First-principles data

Task: estimate the WC result for P2 Pb1 Se6 Sn2 in P-3.
Answer: volume 27 Å³ per atom

Task: estimate the vdW-DF3-opt2 result for the (10-10) surface plane of Al4 Ni1 Pt2 in R-3m (3.6 Å film).
Answer: computed band gap 0.0 eV

Task: estimate the r²SCAN+SOC result for the (101) surface of CaPd2Au4 in I4/mmm (12.7 Å film).
Answer: work function 4.9 eV

Q: What does HSE06 hybrid DFT give for neutral $\mathrm{V_{Se}}$ (site 2 of 2) in Pb6 S2 Se3 Te1 in P-3m1 (36-atom cell)?
A: The computed widest gap near the Fermi level is 0.479 eV and the computed gap between filled and empty levels is 0.479 eV.

Task: estimate the optB88-vdW result for $\mathrm{Sn_{In}}$ (4-fold site) in Ca1 In5 O8 in F-43m (1 in 20) (remark: doubtful: it includes the strain energy of another functional's geometry).
Answer: substitution energy 0.1 eV

Q: What does DFT (PBEsol) give for Ir5CuAl4 in P4/mmm?
A: The bulk modulus is 250 GPa.

Q: What does HSE06 hybrid DFT give for the (101) surface plane of Fe1 Ir4 Zn1 in P4/mmm (10.5 Å film) (remark: not the ground state)?
A: The magnetic moment is 0.6 μB per atom.

Q: What does HISS+SOC give for a (001) film of RhPt2Bi4 (about 12 Å thick (on the ordered crystal's own axes), with As for the outermost Bi)?
A: The work function is 5.0 eV.